## VNb2TaC4 [#47]
DFT (LDA) results
density of states within about 0.2 eV of the Fermi level: 0.424 states/eV per atom

## CdZrSeO6 [#149], fixed CdTiSeO6 cell
GW (G0W0@r2SCAN) results
calculated band gap: 3.85 eV

## Ta2NbWS6 [#146]
TM results
volume: 17.4 Å³ per atom

## CdSnGeZnO4 [#6]
DFT (PBEsol) results
remark: doubtful: the cell and its end members may not have kept one structure
energy of mixing from CdSn2ZnO4 and CdGe2ZnO4 in the Pm structure: 24.21 meV/atom

## LiSnN [P63mc]
vdW-DF-cx results
calculated smallest direct gap: 1.624 eV

## AgGaSSe [#24]
WC results
remark: doubtful: it includes the strain energy of another functional's geometry
energy of formation: -0.46 eV per atom

## Cs2MgI3Br [#71]
vdW-DF-C09 results
energy of mixing from Cs2MgBr4 and Cs2MgI4 in the I4/mmm structure: -9.777 meV/atom

## MgCdGe2As4 [#82], at p = 3 GPa
PET-OMat-S (machine-learned potential) results
volume: 24.6 Å³ per atom

## BeZnGe2As4 [#82]
HISS results
calculated smallest direct gap: 2.016 eV

## V2TaSn [#63], (001)-plane biaxial strain: -2.25%
DFT (r2SCAN) results
remark: without LO-TO splitting
top optical phonon: 315 cm⁻¹

## Pb2SnBr6 [R-3m], at 1 GPa
RS-DDH results
calculated band gap: 3.17 eV

## Al2BP2As [#119]
DFT (PBEsol) results
volume: 17.9 Å³ per atom

## HgZn2S3 [R3m]
AM05+U results
volume: 21.0 Å³ per atom

## BaSrMgMoO6 [#216]
DFT (PBEsol) results
calculated smallest direct gap: 2.200 eV

## SrZnSi [#194]
DFT (r2SCAN) results
lowest optical phonon at the zone centre (negative if imaginary): 88.94 cm⁻¹

## AgCuZnSiSe4 [I-4], +1% biaxial strain in the (100) plane, other dimensions held
hybrid DFT (HSE06) results
calculated band gap: 1.38 eV

## HgSn3S2Te2 [Cm]
hybrid DFT (HSE06) results
density of states within about 0.4 eV of the Fermi level: 0.082 states/eV per atom

## ScOF [Pnma]
hybrid DFT (HSE06) results
calculated band gap: 6.95 eV

## PN2F5 [#1]
DFT (LDA) results
remark: doubtful: it includes the strain energy of another functional's geometry
energy of formation: -2.16 eV per atom

## Ga3AlP2Sb2 [#35], uniaxial [001] strain of +1.5%
DFT (PBEsol) results
volume: 24.3 Å³ per atom

## SrMg2InSn [#107]
SCAN results
volume: 27.5 Å³ per atom

## InB4PSb4 [I-4]
DFT (PBEsol) results
remark: doubtful
static permittivity: 16.1

## ordered Zr0.75Ti0.25O2 [#215], (001)-plane biaxial strain: +1.6%
r2SCAN+D3(BJ)-ATM results
volume: 11.1 Å³ per atom

## FeIr2Mg3 [#123]
DFT (r2SCAN) results
remark: not the ground state; without LO-TO splitting
top optical phonon: 374 cm⁻¹

## Ca2Rh2Ag [Immm]
r2SCAN+SOC results
energy of formation: -0.32 eV per atom

## cadmium selenate (CdSeO4) [#31], fixed MgSeO4 cell
DFT (PBEsol) results
calculated band gap: 2.23 eV

## CaTl2Br4 [C2/m]
SevenNet-l3i5 (machine-learned potential) results
shear modulus (Hill average): 6.30 GPa
Young's modulus (Hill average): 16.40 GPa
Poisson's ratio (Hill average): 0.301
longitudinal speed of sound in a polycrystal: 2.090 km/s
transverse speed of sound in a polycrystal: 1.115 km/s
elastic Debye temperature: 112.4 K

## nickel germanate (Ni2GeO4) [#227], at p = 16 GPa
vdW-DF2 results
calculated band gap: 0.89 eV

## Mo2NiRh [Pmm2], on the lattice of Mo2IrRh
DFT (PBEsol) results
mean distance to the nearest neighbour: 2.696 Å
mean distance from the Ni site to its 12 nearest neighbours: 2.723 Å

## CdCo2O3 [P3m1]
hybrid DFT (HSE06) results
remark: not the ground state; without LO-TO splitting
top optical phonon: 580 cm⁻¹

## MgZnGeS4 [I-4], on the lattice of CdZnGeS4
hybrid DFT (HSE06) results
calculated smallest direct gap: 3.500 eV

## Ag2MgSiTe4 [I-42m]
SevenNet-l3i5 (machine-learned potential) results
bulk modulus: 37 GPa